First-principles data

Calculations on the (0001) surface of ilmenite-type CuVO3 (R-3) (ending in Cu over 3 O, from the bulk band edges) with r2SCAN yield a conduction band minimum below the vacuum level of 4.12 eV.
Calculations on the (2 1 1) cubic RbMnCl₃ surface (outermost layer half a layer of Cl, subsurface RbMnCl, from the bulk band edges) with r²SCAN+U yield a conduction band minimum below the vacuum level of 2.96 eV.